Computed values

* Mg₂CoSe₃ [Cmc2₁]: r2SCAN+rVV10 V/N 24.5 Å3/atom
* Cr₂Ga₃Si [P4/mmm]: r2SCAN meta-GGA V/N 15.3 Å3/atom
* tetradymite-type Bi₂Te₂Se [R-3m]: rev-vdW-DF2 V/N 32.9 Å3/atom
* Cr5B4 [Immm]: r2SCAN meta-GGA V/N 8.7 Å3/atom
* HfWO₅ [P-1]: r2SCAN+rVV10 V/N 12.0 Å3/atom
* Mg₁₁Ti₄O₁₆ [C2]: r2SCAN+U V/N 9.8 Å3/atom
* Zn2TiTe4 [P3]: r2SCAN+rVV10 V/N 28.7 Å3/atom
* LaNiCu₂ [Pmma]: r2SCAN+rVV10 V/N 16.8 Å3/atom
* MoCoPd₃P₅ [P2₁]: r2SCAN+rVV10 V/N 14.8 Å3/atom
* SnSi₂O₅ [C2]: r2SCAN+rVV10 V/N 13.6 Å3/atom
* Mg₂Zn₂SiN₄ [P-1]: r2SCAN meta-GGA V/N 11.2 Å3/atom
* V₃Sb₂ [P2₁/m], spin-restricted: r2SCAN+rVV10 V/N 17.2 Å3/atom
* Zr2W3B3 [P-3m1]: r2SCAN meta-GGA V/N 13.8 Å3/atom
* Pt4CuIn3 [Pbam], no spin: r2SCAN+rVV10 V/N 16.6 Å3/atom
* SrRu₂SiBi₂ [P2₁/m]: r2SCAN meta-GGA V/N 23.7 Å3/atom
* BaLaSbO₅ [P2₁2₁2₁]: r2SCAN meta-GGA V/N 15.2 Å3/atom